First-principles data

Crystal; System; Method; Remark; Initial-state O 1s binding-energy shift (relative to its element's mean in the defect-free film) [eV]; Initial-state O 1s binding-energy shift (relative to the same atom without the defect) [eV]
amorphous Ga-Zn oxide (Ga:Zn = 1:1); "O atom (bonded to 2 Ga and 1 Zn; 2.67 Å from the defect) at interstitial H (charge +1; as a hydroxyl; nearest metals Ga at 2.4 Å, Ga at 2.5 Å, Zn at 2.8 Å, Zn at 2.8 Å and Ga at 3.0 Å)"; r2SCAN meta-GGA; "not checked against measurements; a learned potential made the glass; without the cell's charged background, about 0.2 eV higher per unit of positive charge; with the core hole its sign may differ"; 0.28; 0.35
amorphous In-Ga-Zn oxide (In:Ga:Zn = 5:1:3); "O atom (bonded to 2 In and 1 Zn; to 2 In and 2 Zn without the defect; 2.77 Å from the defect) at interstitial H (charge +1; as a hydroxyl; nearest metals Zn at 2.4 Å, Zn at 2.5 Å, Zn at 2.5 Å, In at 2.6 Å and In at 2.7 Å)"; r2SCAN meta-GGA; "not checked against measurements; a learned potential made the glass; the structure isn't a minimum in HSE06; includes a lasting rearrangement of the glass; without the cell's charged background, about 0.2 eV higher per unit of positive charge; with the core hole its sign may differ"; -0.29; -0.53